Calculated properties

formula, space group, system, theory, result
ordered In0.5Ga0.5P0.5As0.5, #24, "Si substitutional on As (Si_{As}), 1 of 8 replaced", PBE, lattice parameter a 5.836 Å; unit-cell edge length b 5.829 Å; lattice constant c 11.69 Å; mean dopant-site bond length (CN = 4) 2.510 Å; change in cell volume per atom -0.245 %
In, #166, -, r2SCAN, lattice parameter a 3.536 Å; lattice constant c 7.408 Å